[r2SCAN meta-GGA] trigonal Cu₂Al₃ in P3̄m1, Be replacing Cu, 1 in 12: energy of substitution = 1.15 eV
[r2SCAN meta-GGA] cubic Fe₁₃Ge₃ in Pm3̄m, Al replacing Fe (site 2 of 4), 1 in 26: energy of substitution = -0.24 eV
[HSE06 hybrid DFT] monoclinic ordered GeSe₀.₂₅Te₀.₇₅ in Cm, Sb replacing Te (site 2 of 2), 1 in 9 (remark: doubtful: it includes the strain energy of another functional's geometry): energy of substitution = 0.71 eV
[SCAN+rVV10] tetragonal lead diselenide in I4/mcm, W replacing Pb, 1 in 8 (remark: doubtful: it includes the strain energy of another functional's geometry): energy of substitution = 3.32 eV
[DFT (PBEsol)] Mo₂GaC MAX phase in P6₃/mmc, Si replacing Ga, 1 in 8: energy of substitution = -0.11 eV
[PET-OMat-S (machine-learned potential)] cubic BaRu₄Sb₁₂ in Im3̄, Fe replacing Ru, 1 in 8: energy of substitution = 0.58 eV
[DFT (PBEsol)] trigonal Ba₃LaTa₂O₉ in P3̄m1, Ti replacing Ta, 1 in 6: energy of substitution = -1.41 eV
[SG4] cadmium dibromide, Zn replacing Cd in a sheet, 1 in 12: energy of substitution = 0.20 eV
[SevenNet-l3i5 (machine-learned potential)] monoclinic Ca₃Mg₄Ge₄ in C2/m, Al replacing Ge (6-fold site), 1 in 12: energy of substitution = 1.17 eV
[DFT (PBEsol)] tetragonal Fe₂MnSnN in P4/mmm, Co replacing Fe, 1 in 12 (remark: doubtful): energy of substitution = 0.03 eV
[DFT-LDA] hexagonal SbSeCl in P6₃mc, Te replacing Se, 1 in 18 (remark: doubtful: it includes the strain energy of another functional's geometry): energy of substitution = 0.26 eV
[r2SCAN meta-GGA] rhombohedral KNa₂Au₃P₂ in R3̄m, Ge replacing P, 1 in 16: energy of substitution = 1.37 eV
[HSE06 hybrid DFT] SrPt3Si2 in P6/mmm, Sn substituting for Si, 1 in 12: energy of substitution = 0.57 eV
[r2SCAN meta-GGA] triclinic InAl₃B₂As₆ in P1, Ge replacing B (site 1 of 2), 1 in 4: energy of substitution = -1.06 eV
[DFT (PBEsol)] orthorhombic SrCu₂O₃ in Cmmm, Ru replacing Cu, 1 in 12 (remark: doubtful: two programs disagree under PBEsol): energy of substitution = 0.90 eV
[SevenNet-0 (machine-learned potential)] TaCo4Cu in F-43m, Li substituting for Cu, 1 in 4: energy of substitution = -0.32 eV
[r2SCAN meta-GGA] TaNbCu3Al3 in P4mm, Co substituting for Cu (next to 2 Al, 6 Cu, 2 Nb and 2 Ta), 1 in 12: energy of substitution = -0.02 eV
[BEEF-vdW] monoclinic disilver carbonate, Zn replacing C, 1 in 6 (remark: doubtful: it includes the strain energy of another functional's geometry): energy of substitution = 2.96 eV
[SOGGA] tetragonal CoAgAl₂ in I4̄m2, Mn replacing Co, 1 in 9 (remark: doubtful: it includes the strain energy of another functional's geometry): energy of substitution = 0.54 eV
[DFT (PBEsol)] LaVO4 in P21/c, P substituting for O (site 2 of 4), 1 in 16: energy of substitution = 6.19 eV
[HSE06 hybrid DFT] triclinic Y₃RhSi₃ in P1̄, Ag replacing Rh, 1 in 4: energy of substitution = 2.15 eV
[r2SCAN meta-GGA] trigonal ScIn₃Al₄N₈ in P3m1, Pb replacing In (site 3 of 3), 1 in 9: energy of substitution = 2.54 eV
[DFT (PBEsol)] hexagonal Sc₃GaO in P6₃/mmc, Sn replacing Ga, 1 in 6: energy of substitution = -0.41 eV
[r2SCAN meta-GGA] monoclinic beryllium diphosphide in C2/c, Co replacing P (site 1 of 5), 1 in 48: energy of substitution = 2.76 eV
[r²SCAN+rVV10] tetragonal MgNi₂P₂ in I4/mmm, Al replacing Ni, 1 in 10: energy of substitution = 1.37 eV
[PET-OMat-S (machine-learned potential)] orthorhombic Mg₂Au₃Ag₃ in Immm, Ni replacing Au (14-fold site), 1 in 12: energy of substitution = 0.93 eV
[r²SCAN+D3(BJ)-ATM] zircon-type lutetium vanadate in I4₁/amd, Cd replacing vanadium, 1 in 6 (remark: doubtful: it includes the strain energy of another functional's geometry): energy of substitution = 12.48 eV
[DFT (PBEsol)] monoclinic HfZr₅TiN₇ in Cm, B replacing N (site 6 of 7), 1 in 21: energy of substitution = 2.56 eV
[DFT (PBEsol)] hexagonal Y₂PTe in P6₃/mmc, Sc replacing Y, 1 in 16: energy of substitution = 0.47 eV
[DFT (PBEsol)] Hf2GaC in R3m, Ge substituting for Ga, 1 in 7 (remark: doubtful): energy of substitution = -0.39 eV
[r²SCAN+D3(BJ)-ATM+SOC] α-trizinc diphosphide, Ir replacing Zn (site 1 of 3), 1 in 24: energy of substitution = 1.30 eV
[HSE06 hybrid DFT] monoclinic KH₃O₂ in P2₁/c, Rb replacing K, 1 in 8 (remark: doubtful: the cell isn't fully relaxed): energy of substitution = 0.11 eV